CaV2O6 (space group P-3) | DFT-r2SCAN | modulus of rigidity (G) 44 GPa | E-modulus 112 GPa
Al4 Be1 S7 (space group C2/m) | DFT-r2SCAN | modulus of rigidity (G) 46 GPa | E-modulus 117 GPa
tetragonal YOCl (space group P4/nmm) | DFT-r2SCAN | modulus of rigidity (G) 37 GPa | E-modulus 96 GPa
PdSeS (space group P212121) | r²SCAN+rVV10 | modulus of rigidity (G) 24 GPa | E-modulus 62 GPa
Ba1 O8 Sc2 Zn4 (space group P2/m) | DFT-r2SCAN | modulus of rigidity (G) 53 GPa | E-modulus 140 GPa
ordered CdSe0.5S0.5 (space group Pna21) | r²SCAN+rVV10 | modulus of rigidity (G) 15 GPa | E-modulus 41 GPa
Cd1 Li2 Si1 (space group F-43m) | r²SCAN+rVV10 | modulus of rigidity (G) 42 GPa | E-modulus 99 GPa
Al2B (space group P-3m1) | DFT (LDA) | modulus of rigidity (G) 63 GPa | E-modulus 159 GPa
As1 Co1 O4 Tl1 (space group P21) | r²SCAN+U | modulus of rigidity (G) 15 GPa | E-modulus 40 GPa
Ca3 Cu2 Mg2 Sb4 (space group P-3m1) | DFT-r2SCAN | modulus of rigidity (G) 34 GPa | E-modulus 84 GPa
Co1 Ru3 Sb9 Te3 (space group R-3) | DFT-r2SCAN | modulus of rigidity (G) 64 GPa | E-modulus 158 GPa
As2 Ca3 Li2 Mg3 Na1 Sb1 Te3 (space group P3m1) | DFT-r2SCAN | modulus of rigidity (G) 26 GPa | E-modulus 64 GPa
K1 Te3 W3 (space group P63/m) | r²SCAN+rVV10 | modulus of rigidity (G) 24 GPa | E-modulus 59 GPa
Cr1 Mn1 Nb1 O6 (space group P312) | DFT-r2SCAN | modulus of rigidity (G) 135 GPa | E-modulus 344 GPa
Ta5As4Se (space group P-6m2) | DFT-PBEsol | modulus of rigidity (G) 112 GPa | E-modulus 280 GPa
Ca2 N1 Na1 (space group P-3m1) | r²SCAN+rVV10 | modulus of rigidity (G) 12 GPa | E-modulus 31 GPa
Al1 Cs1 O4 Ti1 (space group Pna21) | r²SCAN+rVV10 | modulus of rigidity (G) 21 GPa | E-modulus 53 GPa
NaBiTe2 (space group R-3m) | r²SCAN+rVV10 | modulus of rigidity (G) 19 GPa | E-modulus 48 GPa
La1 Rh1 Si1 (space group P213) | DFT-r2SCAN | modulus of rigidity (G) 19 GPa | E-modulus 55 GPa
Ni5MnTi2O12 (space group R3) | r²SCAN+U | modulus of rigidity (G) 99 GPa | E-modulus 255 GPa
Mg3CdPo4 (space group I-42m) | r²SCAN+rVV10 | modulus of rigidity (G) 11 GPa | E-modulus 30 GPa
Ge1 Pd4 Sc1 Sn1 Y1 (space group P4/mmm) | DFT-r2SCAN | modulus of rigidity (G) 25 GPa | E-modulus 72 GPa
ordered Mg0.5Cd0.5As2 (space group F222) | r²SCAN+rVV10 | modulus of rigidity (G) 20 GPa | E-modulus 53 GPa
I1 Te2 W1 (space group Pmmn) | r²SCAN+rVV10 | modulus of rigidity (G) 16 GPa | E-modulus 41 GPa